Simulation summary

At the rev-vdW-DF2 level, Hf$_2$S$_2$TeSe (#156) (1/1 superlattice) (remark: doubtful) shows an electronic density of states near the Fermi level (within about 0.4 eV) of 0.158 states/eV per atom.
At the MACE-MPA-0+D3(BJ) (machine-learned potential) level, MgZnCd2Se4 (Pc) (2 + 2 superlattice) shows a heat of formation of -0.76 eV/atom.